Crystal	Space group	Case	Theory	Remark	Result	lab value
tetragonal sodium metatantalate	-	-	r2SCAN+rVV10	-	theoretical bandgap energy 2.8 eV	NaTaO3 (orthorhombic, Pnma): band gap = 4.1 eV (direct)
Ca2Bi2Te5	P-3m1	-	rev-vdW-DF2	-	ρ 6.22 g/cc; E_compound − E_competing phases 18 meV/atom	-
ScIrO4	P2/c	-	r²SCAN	-	compression modulus 194 GPa	-
PtGeS	Pca2_1	-	a search for surface states (r2SCAN)	-	theoretical in-gap extent of unoccupied surface states below the bulk CBM 0.18 eV; theoretical extent of occupied surface states into the band gap 0.21 eV; theoretical combined extension of occupied and unoccupied surface states into the gap 0.39 eV	-
BaRuB	P4/nmm	(001) slab	r²SCAN	on (001), nearest to Ba	r2SCAN H2O* dissociation barrier 0.40 eV; energy of dissociatively adsorbed H2O with adjacent fragments, using the r²SCAN functional -2.87 eV; ETS for H2O dissociation in r2SCAN -0.255 eV	-
Nb18CrGa11	C2	-	r²SCAN	-	compression modulus 175 GPa	-
G-phase Ti6Co7Al16	-	(210) slab	r²SCAN	-	E_surf 2.2 J/m2	-
MgGa2GeN4	I-42m	-	HSE	-	theoretical minimum direct band gap 3.47 eV; bandgap calculated with spin–orbit coupling (SOC) 3.47 eV	-